DFT results

r²SCAN gives CuAlSeS [Cc] a formation energy of -0.86 eV/atom. r²SCAN predicts that Ca3Ac2Sn4 [P21/c] has a formation energy of -0.89 eV/atom. HSE06 predicts that Cd8TeSe7 [F-43m] has a formation energy of -0.73 eV/atom. r²SCAN gives RhRe$_{3}$ [P6$_{3}$/mmc, #194] a formation energy of -0.17 eV/atom. r²SCAN gives Al4SiO8 [C2/m] a formation energy of -3.20 eV/atom. r²SCAN+U predicts that CuMgS$_{2}$O$_{8}$ [P2$_{1}$/c, #14] has a formation energy of -1.79 eV/atom. r²SCAN+rVV10 predicts that MgCu$_{2}$SiTe$_{4}$ [I$\bar{4}$2m, #121] has a formation energy of -0.32 eV/atom. r²SCAN+rVV10 predicts that K3Ag3As2 [R-3m] has a formation energy of -0.43 eV/atom. r²SCAN+rVV10 predicts that ZnHg$_{2}$S$_{3}$ [Cmc2$_{1}$, #36] has a formation energy of -0.45 eV/atom. r²SCAN gives Ni2TiO4 [Fd-3m] a formation energy of -2.10 eV/atom. r²SCAN+rVV10 predicts that TaAgK$_{2}$Te$_{4}$ [Fddd, #70] has a formation energy of -0.71 eV/atom. HSE06 gives Ruddlesden–Popper Sn$_{2}$Ba$_{3}$O$_{7}$ a formation energy of -2.34 eV/atom. r²SCAN gives Gd$_{4}$Te$_{7}$ [P$\bar{4}$2m, #111] a formation energy of -1.49 eV/atom. r²SCAN predicts that Zn$_{5}$Co$_{3}$ [P4/mmm, #123] has a formation energy of -0.01 eV/atom. r²SCAN+rVV10 predicts that Mg$_{3}$SeS$_{2}$ [Immm, #71] has a formation energy of -1.61 eV/atom. HSE06 gives ordered CuGa$_{0.5}$Al$_{0.5}$Se$_{2}$ [I$\bar{4}$, #82] a formation energy of -0.72 eV/atom.